Simulation summary

Q: What does HSE06 on r²SCAN geometries give for a Zn atom (bonded to 4 O at 1.91 to 1.99 Å) in amorphous oxide of In and Zn in the atomic ratio 1:1 (undefected host, quenched structure no. 4) (remark: such values missed their lab check; a learned potential made the glass; the sign means little, as η is near 1)?
A: The C_Q(⁶⁷Zn) is 11.1 MHz.

Task: estimate the r²SCAN+rVV10 result for Sm-doped polar orthorhombic Hf0.5Zr0.5O2 (Pca2₁) with Sm on 6.25% of cation sites and charge-compensating vacancies on 1.56% of O sites (zero stress, one Hf15Zr15Sm2O63 SQS supercell, coherent switching, oxygen moving across the cation planes, Pbcm pathway) (remark: 4f levels left out).
Answer: volume per cation site at the transition state 33.29 Å³ and calculated energy band gap (at the transition state) 3.90 eV

Q: What does DFT-r2SCAN give for an In atom (bonded to 5 O; 3.96 Å from the defect) at an O vacancy holding one H (charge +1; as H on metal; the missing O was bonded to 2 In and 1 Ga; nearest metals Ga at 1.6 Å, In at 2.2 Å, In at 2.6 Å, In at 3.2 Å and In at 3.6 Å) in amorphous In-Ga-Zn oxide (In:Ga:Zn = 3:1:1) (remark: not checked against measurements; a learned potential made the glass; without the cell's charged background, about 0.2 eV higher per unit of positive charge; with the core hole its sign may differ)?
A: The initial-state contribution to the In 1s binding energy shift from the average over In atoms in the defect-free film is 0.06 eV and the In 1s binding energy shift in the initial-state approximation, relative to the same atom without the defect is 0.24 eV.

Task: estimate the r²SCAN+rVV10 result for the etch step (*Si)GeHCl2 + HF(g) + H2O(g) → *SiH + GeHCl2F(g) + H2O(g) (HF breaking the last Ge-Si back bond, with H2O as the proton's relay) on H/Si(111) at a coverage of one H on every top-layer Si atom (computational cell spanning 1.15 nm² in the surface plane) (remark: its k-points omit Γ, so the gap may be too wide).
Answer: E_LUMO − E_vac of the slab (after the step, any gaseous product desorbed) -3.62 eV

Q: What does rev-vdW-DF2 give for the reaction Al(CH3CH(CH2)CH3)3Cl* + Rh(PF3)2* → Al(CH3CH(CH2)CH3)2Cl* + Rh(CH3CH(CH2)CH3)(PF3)2* on Al/Rh-terminated RhAl(110)?
A: The stretched Al-C bond length in the TS geometry (bond breaking) is 2.47 angstrom, the length of the forming C-Rh bond in the transition state is 2.47 angstrom, the ν‡ (magnitude of the imaginary frequency, fixed slab) is 205 1/cm, the total net Bader charge of the adsorbed species in the TS geometry is -1.25 e and the ZPE(TS) − ZPE(reactant state) is 0.04 eV.

Q: What does r²SCAN+rVV10 give for a free-standing (011) slab of monoclinic (P21/c) ZrO2 with 8 cation layers (surface loading of 3 HF for every 38 Å² of each face) (remark: not checked against measurements)?
A: The avg. M–OH bond length (surface OH, bound to 3 cations) is 2.29 angstrom, the mean QTAIM charge of surface OH with 3 nearest-neighbour cations is -0.69 e, the mean metal–ligand bond length of surface H2O species attached to 1 metal centre is 2.31 angstrom and the net Bader charge averaged over surface H2O units each bonded to 1 metal ion is 0.06 e.

Task: estimate the B2GP-PLYP-D3(BJ)//ωB97X-D3(BJ) result for the gas-phase dissociation SnCl2(NMe2) → SnCl(NMe2) + Cl (remark: not checked against measurements).
Answer: bond strength (BDE, 0 K) 2.09 eV

Task: estimate the DFT (LDA) result for non-polar orthorhombic (Pbcn) HfO2 with Zr on 50% of the cation sites, with the dopants filling adjacent cation planes in turn, normal to the polar phase's c axis (fully relaxed Hf16Zr16O64 supercell).
Answer: calculated energy band gap (counting any defect levels) 4.66 eV

Task: estimate the transition-state theory on r²SCAN+rVV10 (no better than guessing on published processes) result for the initial uptake of RuO4 after the inhibitor butylphosphonic acid (100 Pa; a full layer wherever it stays) on bare Ru(0001) surface versus a methylated amorphous SiO2 surface used to model SiOCH, with 2.8 Si-CH3 and 1.4 OH per nm² (precursor partial pressure 10 Pa) (remark: this method missed its lab check on sticking probabilities; first steps on ideal surfaces, not a film's selectivity; one patch of a glass that a learned potential made; the limits are for a further step that takes 1 s or no time; the slab may have a lower form; this approach missed its lab check on selectivity; uptake on Ru(0001) may be too low; uptake on SiOCH may be too low).
Answer: lower limit of log10 of the uptake-rate ratio Ru(0001)/SiOCH at 150 °C 2.7 and upper bound for the uptake rate on Ru(0001) relative to that on SiOCH, as log10, at 150 °C 10.0

Task: estimate the optB88-vdW//rev-vdW-DF2 result for O adatom overlayer on Co/Si-terminated CoSi2(110) (1.21 nm² of surface per periodic cell) (remark: not checked against measurements; the surface itself rearranges; at best metastable in rev-vdW-DF2; may be far too high, as forms that rebuild the surface were set aside).
Answer: adsorbate formation energy averaged over the layer, 17.3 nm⁻², with the chemical potential set by O2(g) -3.51 eV

Task: estimate the DFT-PBEsol result for (Zn, Hf)-codoped w-AlN with Zn on 8.33% and Hf on 8.33% of cation sites ((0001) growth plane, 0% biaxial strain, disorder represented by a single quasi-random Al40Zn4Hf4N48 supercell) (remark: not checked against measurements).
Answer: basal-plane static dielectric constant at fixed strain 9.10 and low-frequency dielectric constant for E ∥ c, clamped cell 12.20

Task: estimate the optB86b-vdW on r²SCAN geometries result for a silver-for-copper substitution in CuAl2 (copper dialuminide) in I4/mcm (remark: not checked against measurements).
Answer: heat of solution of silver (references: bulk Ag and bulk Cu) 0.75 eV